* monoclinic Sn3O4 in P2_1/c, gallium-for-tin substitution (Ga(Sn)) (3-fold site), 1/12 substitution: LDA (remark: doubtful: differences from other cells or methods may come from unequal k-meshes, smearings or other settings) largest local magnetic moment (spin contribution) 0.594 Bohr magnetons
* tetragonal Sc2HfGe2 in P4/mbm, (1 0 0) facet, 7.1 Å thick film: HSEsol work function Φ 3.72 eV